DFT results

ordered AlP$_{0.25}$As$_{0.25}$Sb$_{0.5}$ (space group R3m), +3.6% shear deformation between [1-100] and [11-20] by hybrid DFT (HSE06) → average nearest-neighbour interatomic distance 2.489 Å, shortest bond length from Sb to its first coordination sphere 2.588 Å, largest Sb–ligand distance in the first coordination shell 2.659 Å
Al8P4As3Sb (space group P3m1), -2.25% uniaxial strain along [11-20], other dimensions held by DFT (r2SCAN) → average nearest-neighbour interatomic distance 2.398 Å, shortest bond length from Sb to its first coordination sphere 2.539 Å, largest Sb–ligand distance in the first coordination shell 2.639 Å